crystal & case & functional & remark & energy relative to the rutile phase [meV per formula unit] \\
\hline
α-PbO2-type TiO2 with 4 Sb for Ti and 1 Ti vacancy in 16 formula units & lowest arrangement found, stress-free & PBEsol & the same calculation in r2SCAN+rVV10 missed its lab check; the rutile cell can't hold a distortion that may lower it; these methods wrongly put other TiO2 phases below rutile; the α-PbO2-type cell's phonons weren't tested & 16.1 \\
anatase TiO2 with 1 Zn for Ti and 1 W for Ti in 16 formula units & lowest arrangement found, stress-free & HSE06 on r2SCAN+rVV10 geometries & the same calculation in r2SCAN+rVV10 missed its lab check; these methods wrongly put other TiO2 phases below rutile & -57.8 \\